Computed values

r2SCAN run on Ca2Sc4O7 (P-1), (011) surface finished: surface energy = 0.97 J/m²
r2SCAN run on orthorhombic Ba₂Hg(BO₃)₂(001) surface (Aea2, #41) (remark: may be polar) finished: surface energy = 0.54 J/m²